DFT results

Task: estimate the r²SCAN result for a (10-11)-oriented Ca₂Y₂CuAu₃Si₄ surface [P-3m1].
Answer: surface energy 1.14 J/m²

Task: estimate the r²SCAN result for a (100)-oriented LiAl₅O₂N₄ surface [P2/m].
Answer: surface energy 1.30 J/m²

Q: What does r²SCAN give for Cs₃Lu₂Cl₉ [R-3c]?
A: The net magnetic moment is 0.00 μB per atom.

Q: What does r²SCAN+rVV10 give for zinc(II) selenide?
A: The bulk modulus is 68 GPa.
Experiment gives it a bulk modulus of 64.7 GPa (zincblende, low-temperature limit).

Q: What does r²SCAN give for Fe₄GaB₄ [Immm]?
A: The density is 7.15 g/cm³, the energy above competing phases is 45 meV/atom, the cohesive energy is 5.33 eV/atom and the states at Fermi level is 0.40 per eV per atom.

Q: What does the study of adsorption in HSE06+D4 (starting from r²SCAN's structures) give for the (0001) surface of KNb8O14 [P-3m1]?
A: The adsorption energy of CO by HSE06+D4 is -1.61 eV.

Task: estimate the r²SCAN result for the (21-31) surface of LaMgGa [P-62m].
Answer: surface energy 1.05 J/m²

Task: estimate the r²SCAN+U result for LaNiO₂(O₂) [P-1].
Answer: formation energy -1.90 eV per atom